{"compound": "H-terminated Si(110) (one H per surface Si) after addition of 0.8 HCl per nm²", "system": "recoil ejection of Cl from the surface, primary knock-on atom Cl, 0.85 Å deeper than the outermost atom, 1 Cl–Si bond to the slab, directed along the normal toward vacuum, 1.25 nm² cell, 0 K", "method": "r2SCAN molecular dynamics", "remark": "not checked against measurements", "outward kinetic energy left to the Cl once it has escaped (estimated after a recoil of 5.128 eV) [eV]": 0.12, "outward kinetic energy left to the Cl once it has escaped (estimated after a recoil of 6.083 eV) [eV]": 1.33}